Computed values

## Mg2BiAsP2 (P1, #1)
DFT (PBEsol) results
remark: doubtful: the cell and its end members may not have kept one structure
energy of mixing from Mg2AsP3 and Mg2Bi3As in the C2 structure: 20.54 meV/atom